{"compound": "gaseous CdI2⁺", "system": "doublet, cation of: cadmium diiodide", "method": "ωB97X-D3(BJ)", "harmonic wave number ν̃ of vibration 1 of 4 in order of increasing energy [1/cm]": 42, "harmonic wave number ν̃ of vibration 2 of 4 in order of increasing energy [1/cm]": 43, "harmonic wave number ν̃ of vibration 3 of 4 in order of increasing energy [1/cm]": 128, "harmonic wave number ν̃ of vibration 4 of 4 in order of increasing energy [1/cm]": 274}
{"compound": "am-Ga2O3", "system": "H atom (neighbours Ga at 1.56 Å (which has 3 O), Ga at 1.65 Å (4 O); nearest O at 2.21 and 2.24 Å; H at 2.15 Å) at an O vacancy holding two H (charge 0; as two H on metals; the missing O was bonded to 3 Ga; nearest metals Ga at 1.7 Å, Ga at 1.9 Å, Ga at 2.1 Å, Ga at 2.9 Å and Ga at 3.2 Å)", "method": "LAK on r2SCAN geometries", "remark": "such values missed their lab check, which had only other elements; a learned potential made the glass", "quadrupolar coupling C_Q(²H) [MHz]": 0.109, "electric field gradient asymmetry parameter": 0.33}
{"compound": "clean m-HfO2(-111)", "system": "F atom (bonded to Mo, and to Hf of the surface; one of 3 alike) of intact adsorbed MoF6, adsorption density 0.76 nm⁻²", "method": "PBEsol ΔSCF on r2SCAN+rVV10 geometries", "remark": "its lab check passed, but had no case like this; at best metastable, as a reacted form is lower", "F 1s BE (vs. E_vac of the adsorbate-free surface, one-point calibration to experiment) [eV]": 690.79}
{"compound": "[Pd(NH2OH)(H2O)3]²⁺(aq)", "system": "square planar, singlet, ligand bound by 1 amine N, protonated at O on N; ligand, in any protonation state: hydroxylamine", "method": "B3LYP-D4/C-PCM with no outer waters", "bond length r(O-H) at the H bearing the most positive charge [Å]": 0.975, "ZPE [kJ mol⁻¹]": 317.5, "number of atoms coordinated to Pd": 4}
{"compound": "surface reaction HCN_ads → CN_ads + H_ads on NiSi(010) terminated by both Ni and Si atoms (axis convention b < a < c)", "method": "RPBE//rev-vdW-DF2", "remark": "the surface itself rearranges", "forward barrier E_a,fwd, referenced to the adsorbed reactant [eV]": 1.19, "transition-state energy referenced to the vapour-phase reactant [eV]": 0.00}
{"compound": "InGaZnO4", "space_group": "P2/m", "system": "vacancy of Ga next to a vacancy of O, with its cations ordered, on the O site with 2 Ga + 2 Zn neighbours at a mean 1.99 Å, net spin 2 μB at charge +1 and 1 μB at charge 0", "method": "r²SCAN", "remark": "one charge is never the lowest (negative U); such values missed their lab check", "structural relaxation energy of the q = +1 state from the atomic positions of the q = 0 state [eV]": 0.37, "HR factor, q = +1, starting at the q = 0 geometry": 7.8, "ħω_eff, charge state q = +1, along the +1/0 configuration coordinate [meV]": 28, "structural relaxation energy of the q = 0 state from the atomic positions of the q = +1 state [eV]": 0.41, "HR factor, q = 0, starting at the q = +1 geometry": 8.5, "ħω_eff, charge state q = 0, along the +1/0 configuration coordinate [meV]": 31}
{"compound": "the gas-phase dissociative ionization e⁻ + GeHMe2Cl → GeMe2Cl⁺ + H + 2 e⁻", "method": "ωB97M-V//ωB97X-D3(BJ)", "remark": "not checked against measurements", "thermochemical reaction threshold ΔE(0 K) [eV]": 10.40}
{"compound": "bare (110)-oriented tungsten surface", "system": "F atom (bonded to W of the surface) of reacted hexafluorobutadiene (split into 3 × F (on W) and C4F3 (on W)), adsorption density 0.88 nm⁻²", "method": "r2SCAN+rVV10", "remark": "other products may be lower", "F–W bond length to the surface [Å]": 1.87, "height along the surface normal, measured from the adsorbate-free slab's topmost heavy atom [Å]": 2.1}
{"compound": "amorphous multicomponent oxide with In, Ga and Zn cations in a mole ratio of 1:4:1", "system": "Ga atom (bonded to 4 O; 2.95 Å from the defect) at an O vacancy holding one H (charge +1; as H on metal; the missing O was bonded to 3 Ga; nearest metals Ga at 1.8 Å, Ga at 2.3 Å, Ga at 2.8 Å, Ga at 3.0 Å and Ga at 3.1 Å)", "method": "HSE06 on r2SCAN geometries", "remark": "such values missed their lab check; a learned potential made the glass", "nuclear quadrupole coupling constant C_Q of ⁷¹Ga [MHz]": 23.8}
{"compound": "clean (111)-oriented aluminum surface", "system": "recoil ejection of Al from the surface, kick 25° from the outward normal at a random open azimuth to the Al atom, which has 9 Al-Al bonds to the surface and is outermost, 0.83 nm² cell at 0 K, one trajectory after a recoil of 5.38 eV", "method": "r2SCAN molecular dynamics", "pull-back force on Al at 75.45 fs [eV/Å]": 1.05, "pull-back force on Al at 92.78 fs [eV/Å]": 0.89, "pull-back force on Al at 115.39 fs [eV/Å]": 0.47, "pull-back force on Al at 140.2 fs [eV/Å]": 0.27}
{"compound": "Hf_Si in CsCl-type RuSi(110) (Ru/Si termination, site depth 2.1 Å)", "method": "rev-vdW-DF2", "remark": "this method missed its lab check on pure metals", "substitutional energy of Hf at the Si site (μ_Hf and μ_Si from the pure solids) [eV]": -0.55, "segregation energy E_seg with respect to the same type of site at a depth of 4.2 Å (negative if this site is favoured) [eV]": -0.09}
{"compound": "low quartz (silicon(IV) oxide)", "system": "defect pair of substitutional Ge on the Si site and substitutional B on the Si site (Ge_Si–B_Si), charge +1, spin 1, about C1 symmetry, nucleus: O with 1 B at 1.41 Å and 1 Si at 1.66 Å, 2.2 Å from the atom with the most spin", "method": "HSE06", "remark": "HSE06, which gave the structure, may spread the hole too far", "¹⁷O A-tensor eigenvalue of smallest magnitude [MHz]": 1.24, "¹⁷O principal hyperfine coupling constant (middle by magnitude) [MHz]": -3.02, "largest-magnitude principal value of the ¹⁷O hyperfine tensor [MHz]": -79.5, "core contribution to the ¹⁷O Fermi contact term [MHz]": 23.5}
{"compound": "adsorbed Mn monomer on graphene", "method": "r2SCAN+rVV10", "nearest-neighbor C distance at the lowest-energy site [Å]": 2.49, "h_ad at the global-minimum site (zero at the clean surface's outermost atom) [Å]": 2.04, "Bader charge at the lowest-energy site [e]": 0.65, "absolute Hirshfeld spin moment of the adatom at its most stable site [μB]": 5.49}
{"compound": "Si(100)-(2×1) with 0.5 ML NH2 and 0.5 ML H (one of each on every dimer, NH2 all on one side of the row)", "system": "band of the Si-H stretch of SiH bonded to three Si (4 modes per cell), slab model with a cell area of 1.2 nm²", "method": "GGA-PBEsol", "remark": "not checked against measurements; rough, from few k-points", "in-plane infrared intensity I_x + I_y per cell [km/mol]": 150}
{"compound": "Si-doped wurtzite Al0.75Sc0.25N with Si on 12.5% of cation sites and charge-compensating vacancies on 4.17% of cation sites", "system": "fully relaxed, single Al28Sc12Si6N48 SQS", "method": "r2SCAN+rVV10", "clamped static relative permittivity perpendicular to the c axis": 9.49, "ε_33^S (static)": 13.60}
{"compound": "interstitial O at the coincidence interface of tetragonal MoSi2(110) with Si-terminated 3C-SiC(111)", "system": "one solute atom per 0.71 nm², matched at 4:9 surface cells, rotated by 0.1°, SiC strained by -2% and -2.3%", "method": "GGA-PBEsol", "remark": "the same calculation in r2SCAN missed its lab check; an idealized interface, with no sites tried inside the SiC", "Rice-Wang ΔW_sep per solute, solute retained on the cleaved MoSi2 surface (< 0 embrittling) [eV]": -0.38}
{"compound": "SiH3CH2CHCH2 on Ni-terminated δ-Ni2Si(100), axes b < a < c", "method": "rev-vdW-DF2", "remark": "this method missed its lab check", "adsorption energy, with more negative values meaning stronger binding [eV]": -2.78, "formation energy taking CH4(g), SiH4(g) and H2(g) as reference states [eV]": 0.26}
{"compound": "bare (110)-oriented molybdenum surface", "system": "F atom (bonded to Hf, and to Mo of the surface; one of 3 alike) of intact adsorbed HfF4, adsorption density 0.89 nm⁻²", "method": "RPBE ΔSCF on r2SCAN+rVV10 geometries", "remark": "not checked against measurements", "F 1s XPS chemical shift referenced to F bonded to Hf in the free HfF4 molecule after addition of the adsorbate-free surface's work function [eV]": -3.27}
{"compound": "YF3 surface with (010) orientation", "system": "ligand transfer F* + SiCl4 → Cl* + SiFCl3, which hands Cl to a top Y atom (originally bonded to 8 F), in-plane supercell area: 1.66 nm2", "method": "r2SCAN+rVV10", "zero-point correction to the activation barrier from the adsorbed state [eV]": 0.00, "ZPE(TS) − ZPE(separated reactants) [eV]": 0.02, "ZPVE correction to the adsorption energy before reaction [eV]": 0.02, "zero-point correction to ΔE_r, non-interacting reactants to non-interacting products [eV]": 0.01}
{"compound": "β-Si3N4 (0001) with surface densities of 6.0 nm⁻² for NH2 and 6.0 nm⁻² for NH", "system": "Cl atom (in Cl2Hf; bonded to Hf; one of 2 alike) of the adsorbed product of the step N-H* + N-HfCl3* → (N)2HfCl2* + HCl (earlier: HfCl4 binds at N-H and loses Cl as HCl), adsorption density 0.67 nm⁻²", "method": "HSE06 ΔSCF on r2SCAN+rVV10 geometries", "remark": "its lab check passed, but had no case like this; the product may have lower forms", "Cl 2p3/2 BE (vs. E_vac of the adsorbate-free surface, one-point calibration to experiment) [eV]": 202.16}
{"compound": "Si-for-Ti substitution at the (011) twin boundary of C54-TiSi2", "system": "0.88 solute atoms per nm², axes named a < b < c", "method": "r2SCAN + Landauer transport", "remark": "this method missed its lab check on pure metals' clean boundaries; may not be converged", "ΔRA relative to the clean boundary [fΩ m²]": 0.186, "area-specific resistance [fΩ m²]": 1.01, "mean reflection coefficient for electrons [%]": 38.3, "Landauer conductance divided by cross-sectional area [×10¹⁵ S/m²]": 0.3780}
{"compound": "vacant O site in amorphous In–Ga oxide (In:Ga = 1:1)", "system": "S6 (180-atom structural model)", "method": "HISS", "remark": "a learned potential made the glass; not checked against measurements", "percolation barrier for migration, referenced to the deepest site, charge +2 [eV]": 1.72}
{"compound": "pair of neutral Li and Na atoms in vacuum", "system": "lowest-energy spin-unrestricted solution found", "method": "scalar-relativistic r2SCAN", "⟨S^2⟩ at 2 Å separation": 0.00, "⟨S^2⟩ at 2.2 Å separation": 0.00, "⟨S^2⟩ at 2.4 Å separation": 0.00}
{"compound": "V_O–2F complex near the a-Al2O3/bixbyite In2O3(001) interface", "system": "at a depth of 1.2 Å in amorphous Al2O3 from interface 1", "method": "HSE06", "remark": "one site in one model; a lower structure may be missing; not checked against measurements", "ΔE_rxn of passivation at E_F = (E_c + E_v)/2 of bixbyite In2O3 (reference: F2 molecules, negative = exothermic) [eV]": -4.62, "passivation reaction energy (negative if exothermic) from 2 HF, releasing H2 (Fermi level at mid-gap of bixbyite In2O3) [eV]": 1.19}